First-principles data

* In₃GaN₄ (P6₃mc, #186): MACE-MPA-0+D3(BJ) (machine-learned potential) energy difference ΔE with respect to the Pm phase -16.61 meV atom⁻¹
* CdZnS₂ (P4̄m2, #115): Stillinger-Weber (force field) energy difference ΔE with respect to the Pm phase -5.48 meV atom⁻¹
* zinc-blende SiGe (F-43m): PBEsol energy difference ΔE with respect to the Pm phase 3.07 meV atom⁻¹
* Zr₂N₂O (Pnma, #62): MACE-MPA-0 (machine-learned potential) energy difference ΔE with respect to the Pm phase -19.80 meV atom⁻¹